Calculated properties

Crystal  Space group  System  Method  Remark  Result
Ta3WN4  Imm2  (100) surface, 5.8 Å film  DFT-r2SCAN  -  work function 4.57 eV
In2Sc4AlYN8  C2/m  -  DFT (LDA)  -  formation energy -1.78 eV per atom
Ag3Ni2  -  thin (100)-oriented layer, about 8 Å thick, with Au for the outermost Ag  DFT-PBE  -  magnetic moment 0.10 μB per atom
Al2Ni3Sb2  Cm  (0 1 0) slab, 7.9 Å film  DFT-PBE  -  mean distance to the nearest neighbour 2.467 Å; distance between the film's outermost nuclei 6.471 Å; shortest distance between two atoms 2.385 Å
ordered Cd0.5Mg0.5S  P3m1  substitutional Mn on the Cd site, 1 in 9  HSEsol  -  calculated widest gap near the Fermi level 2.780 eV; calculated gap between filled and empty levels 2.780 eV; net spin moment of the cell 5 μB; largest spin moment on one atom 4.436 μB
Ta5Sc5Ge6  Pm  neutral missing Ta atom (site 1 of 4), 32-atom cell, from the pure elements  DFT-r2SCAN  -  formation energy 1.86 eV
Y2Ni2Ge  -  (100) film, about 8 Å thick (on the ordered crystal's own axes), with Cu for the outermost Ni  DFT-PBEsol  -  calculated band gap 0.00 eV
La4Se3O4  Amm2  P substituting for Se (13-fold site), 1 in 9  DFT-PBEsol  -  lattice constant a 8.327 Å; lattice constant b 4.086 Å; lattice constant c 13.09 Å; mean distance from the doped site to its 13 nearest neighbours 3.263 Å; change in volume per atom -0.767 %
ScLaTe  -  thin (100)-oriented layer, about 9 Å thick (on the ordered crystal's own axes), with Ta for the outermost Sc  DFT-PBE  -  density of states within about 0.2 eV of the Fermi level 1.046 states/eV per atom
SnGe4STe4  R3m  -  WC  -  hole mass (harmonic mean over directions) 0.088 m_e
AlIn5N6  P3m1  substitutional S on the N site (site 6 of 6), 1 in 18  SevenNet-0 (machine-learned potential)  -  substitution energy -0.28 eV
SnGeSiN4  Pm  -  vdW-DF-cx  doubtful: it includes the strain energy of another functional's geometry  formation energy -0.32 eV per atom
MgIn5  P-62m  (10-10) surface, 20.2 Å film  AM05  -  work function 3.68 eV
TiMoP2  Imm2  (010) surface, 8.2 Å film  DFT-PBEsol  -  surface energy 2.77 J/m²
ScNbB2  Pmn21  (100) surface, 7.9 Å film  DFT-PBE  -  density of states within about 0.2 eV of the Fermi level 0.447 states/eV per atom
MoNaSO  R3m  (11-20) slab, 4.6 Å film  r2SCAN+rVV10  doubtful: the cells may differ in a second way, such as a distortion that only some of them made, so their differences needn't come from the stated change  density of states within about 0.2 eV of the Fermi level 0.461 states/eV per atom